Compound; Symmetry; Case; Theory; Remark; Result
reaction Ru(C6H6)(tmm)* → Ru(tmm)* + C6H6* on Ru(0001); -; tmm: trimethylenemethane; RPBE//rev-vdW-DF2; this method puts whole depositions too far uphill; reaction energy (each species adsorbed separately) -1.77 eV
InGaZnO4 in a low-density amorphous state at 4.75 g/cm³; -; O atom (of those within 4 Å) whose 1s level changes most at an O vacancy (charge +2); HSE06 ΔSCF on r2SCAN geometries; "not checked against measurements; a learned potential made the glass; without the cell's charged background, about 0.2 eV higher per unit of positive charge; some sites aren't minima in HSE06; some sites include a lasting rearrangement of the glass"; "core-level O 1s binding-energy shift (relative to its element's mean in the defect-free film, mean over 31 sites) 0.58 eV; core-level O 1s binding-energy shift (relative to its element's mean in the defect-free film, lowest of 31 sites) -0.28 eV; core-level O 1s binding-energy shift (relative to its element's mean in the defect-free film, highest of 31 sites) 1.23 eV; core-level O 1s binding-energy shift (relative to its element's mean in the defect-free film, mean over the 3 sites where it's bonded to 2 Ga and 1 Zn) 0.79 eV; core-level O 1s binding-energy shift (relative to its element's mean in the defect-free film, mean over the 4 sites where it's bonded to 2 In and 1 Ga) 0.27 eV; core-level O 1s binding-energy shift (relative to its element's mean in the defect-free film, mean over the 3 sites where it's bonded to 3 In and 1 Zn) 0.11 eV"
unsupported MgO(100) film (NaCl structure, Fm-3m, 8 cation layers); -; 2×2 slab, coverage of 4 HF per 35 Å² on each face; PBEsol on r2SCAN+rVV10 geometries; "not checked against measurements; it may have no barrier to the lower form; only metastable"; "surface energy (mean of both faces, relative to the crystal and free HF at 0 K) -1.4 J/m2; energy relative to the bulk rock salt (Fm-3m) phase and free HF at 0 K -186.1 meV per cation; energy change from the bare film (per HF taken up, negative if favorable) -1.292 eV"
Al(CH3)ClF(a) → AlClF(a) + CH3(a) at the Al-terminated Al3Ta(110) surface; -; -; harmonic transition-state theory on rev-vdW-DF2; this method missed its lab check on barriers; "log10 of the forward rate constant in s⁻¹ (200 °C) 3.0; log10 of the forward rate constant in s⁻¹ (300 °C) 4.6; log10 of the forward rate constant in s⁻¹ (400 °C) 5.7; log10 of the backward rate constant in s⁻¹ (300 °C, per site at unit coverages) 10.3; log10 of the reaction probability per collision from the gas (300 °C) 0.0"
amorphous multicomponent oxide with In, Ga and Zn cations in a mole ratio of 5:1:6; -; "Zn atom (bonded to 5 O; 3.89 Å from the defect) at an O vacancy holding one H (charge +1; as H on metal; the missing O was bonded to 1 In, 1 Ga and 1 Zn; nearest metals Ga at 1.8 Å, In at 2.0 Å, Zn at 2.8 Å, In at 3.4 Å and Zn at 3.7 Å)"; LAK on r2SCAN geometries; "such values missed their lab check; a learned potential made the glass"; quadrupole coupling C_Q of ⁶⁷Zn -13.3 MHz
Mo in place of one Si atom 5.1 Å below the Si-terminated C49-TiSi2(021) surface; -; axes a < c < b; rev-vdW-DF2; "this method missed its lab check on pure metals; the real surface would probably be partly covered by its own adatoms"; substitution energy (Mo taken from solid Mo, Si returned to solid Si) 2.17 eV
tetragonal tungsten silicide; I4/mmm; one B atom captured by the W monovacancy, B coordinated by 4 Si and 3 W; r2SCAN; -; "shortest B-Si distance 1.96 Å; shortest B-W distance 2.44 Å; distance of B from the nearest ideal Si site (an occupied one) 1.66 Å; distance of B from the nearest vacated W site 2.6 Å"
H_i defect in amorphous In-Zn oxide, cation ratio In:Zn = 5:1; -; -; DD-PBE0; "a learned potential made the glass; not checked against measurements"; standard deviation over sites of the lowest single-hop barrier (charge +1, the proton moves to another O) 0.29 eV
ZnMe2 adsorbed on hydroxylated wurtzite ZnO(0001), with 5.6 bridging OH per nm²; -; coverage 0.92 per nm², intact; ωB97M-V//r2SCAN+rVV10; "not checked against measurements; the slab has an unscreened polarization field; at best metastable, as a reacted form is lower in r2SCAN+rVV10; a bond of the surface opens"; adsorption energy (negative if bound) -0.95 eV
monoclinic HfO2; P21/c; interstitial O next to interstitial O, charge +2, atom: O with 2 O at 1.47 to 1.51 Å and 2 Hf at 2.29 to 2.54 Å, part of the defect; r2SCAN ΔSCF; "such values missed their lab check; less sure, as charge may have moved towards the hole"; "core-level O 1s binding-energy shift (relative to the mean over O's sites in the perfect crystal) 5.17 eV; final-state (screening) part of the O 1s shift (relative to the mean over O's sites in the perfect crystal) -0.73 eV"
HfSiO4; I41/amd; interstitial H next to interstitial H, charge -2, C2 symmetry, local vibrational mode: the highest of 4, shared by the defect's H and H; r2SCAN; -; "isotope shift of the harmonic wavenumber (D in place of H at both of the defect's H) -604.9 cm-1; harmonic H/D wavenumber ratio (D in place of H at both of the defect's H) 1.395"
clean GaAs (110); -; "reaction PH3(g) → PH2* + H* (dissociative adsorption; PH2 goes to the Ga atom and H to the As atom) at two bonded surface atoms (bare Ga and bare As), surface supercell of 1.35 nm²"; r2SCAN+rVV10; -; "zero-point correction to the activation barrier (from the adsorbed state) -0.11 eV; zero-point correction to the transition-state energy (relative to the separated reactants) -0.04 eV; zero-point correction to the adsorption energy before reaction 0.08 eV; zero-point correction to the reaction energy (from the separated reactants to the product) 0.03 eV"
the first intermediate in the aqueous cleavage of the Si-N bond of Si(NH2)(OH)2-N(SiH3)2 (a cluster model of silicon nitride) by water (helped by H3PO4); -; "3 further explicit waters, etchant at 1 mol/L, associative path; at this point: adduct"; ωB97M-V/SMD//B3LYP-D4; -; "Si-N Wiberg bond order (bond to the leaving group) 0.70; intrinsic atomic orbital charge on the central Si 1.81 e; intrinsic atomic orbital charge on the leaving N -1.34 e"
reaction MoCp(NH)* + H* → Mo(NH)* + CpH* on Mo/N-terminated β-Mo2N(001); -; -; harmonic transition-state theory on optB88-vdW//rev-vdW-DF2; "the same calculation in rev-vdW-DF2 missed its lab check on barriers; the saddle is only one stage's, and another may be higher; the barrier may be too low, as DFT didn't follow the whole path; DFT didn't follow the whole path; the saddle is mainly another motion than the bond's breaking"; "log10 of the forward rate constant in s⁻¹ (200 °C, per site at unit coverages) -12.7; log10 of the forward rate constant in s⁻¹ (300 °C, per site at unit coverages) -8.2; log10 of the forward rate constant in s⁻¹ (400 °C, per site at unit coverages) -5.0"
Si0.5Ge0.5(100)(2×1) with one H at each end of every dimer, after taking up 3.3 × 10¹⁴ HCl/cm²; -; recoil ejection of GeH2 from the surface, T = 0 K, supercell area 1.22 nm², one trajectory following a 5.147 eV outward normal recoil of the whole GeH2 species, with its Ge atom 3.37 Å deeper than the topmost atom and 2 Ge–Ge bonds to the surface; r2SCAN molecular dynamics; -; "force pulling the GeH2 back (at 16.19 fs) 2.91 eV/Å; force pulling the GeH2 back (at 31.59 fs) 3.27 eV/Å; force pulling the GeH2 back (at 53.43 fs) 2.64 eV/Å; force pulling the GeH2 back (at 92.95 fs) 0.90 eV/Å; force pulling the GeH2 back (at 147.29 fs) -0.17 eV/Å; force pulling the GeH2 back (at 197.07 fs) 0.10 eV/Å"
BHCl2 adsorbed on the Mo(321) surface; -; -; r2SCAN+rVV10//rev-vdW-DF2; "the same calculation in rev-vdW-DF2 missed its lab check on binding energies; some starts fell apart, so it may be short-lived"; "harmonic free energy of adsorption at 10 Pa (200 °C) -1.51 eV; harmonic free energy of adsorption at 10 Pa (300 °C) -1.24 eV; harmonic free energy of adsorption at 10 Pa (400 °C) -0.99 eV"